Calculated properties

a-InGaZnO<sub>4</sub> at a low density of 5.24 g/cm³, nearest metal to an H on metal at interstitial H (charge -1) by HSE06 on r2SCAN geometries (remark: such values missed their lab check, which had only other elements; a learned potential made the glass; some sites include a lasting rearrangement of the glass; most sites probably have a lower form) → size of the quadrupole coupling C_Q of ¹¹⁵In (mean over 10 sites where that is In) 309 MHz, size of the quadrupole coupling C_Q of ¹¹⁵In (lowest of 10 sites where that is In) 209 MHz, size of the quadrupole coupling C_Q of ¹¹⁵In (highest of 10 sites where that is In) 477 MHz, scatter (1σ) of the size of the quadrupole coupling C_Q of ¹¹⁵In (over 10 sites where that is In) 95 MHz, size of the quadrupole coupling C_Q of ¹¹⁵In (mean over the 5 sites where it's bonded to 4 O and 1 H) 342 MHz, size of the quadrupole coupling C_Q of ¹¹⁵In (mean over the 5 sites where it's bonded to 5 O and 1 H) 276 MHz